Computed values

r²SCAN+rVV10 predicts that Ag2BiSbTe4 (P2/m) has an elastic modulus c44 of 28.7 GPa, an elastic modulus c55 of 25.0 GPa, an elastic modulus c66 of 18.9 GPa, an elastic modulus c15 of -7.8 GPa, an elastic modulus c25 of 7.4 GPa and an elastic modulus c35 of -2.4 GPa.

r²SCAN gives the Nb-V-Sn compound NbV6Sn6 (P6/mmm) an elastic modulus c11 of 238 GPa, an elastic modulus c12 of 67.8 GPa, an elastic modulus c13 of 41.9 GPa, an elastic modulus c33 of 234 GPa and an elastic modulus c44 of 78.0 GPa.

r²SCAN predicts that the Ni-Cu-Au-Zn compound Ni2CuAuZn4 (R-3m) has an elastic modulus c11 of 242 GPa, an elastic modulus c12 of 117 GPa, an elastic modulus c13 of 97.3 GPa, an elastic modulus c33 of 256 GPa, an elastic modulus c44 of 30.5 GPa and an elastic modulus c14 of -39.5 GPa.

r²SCAN predicts that US2O9 (P-1) has an elastic modulus c45 of -5.4 GPa, an elastic modulus c46 of 5.2 GPa and an elastic modulus c56 of -4.1 GPa.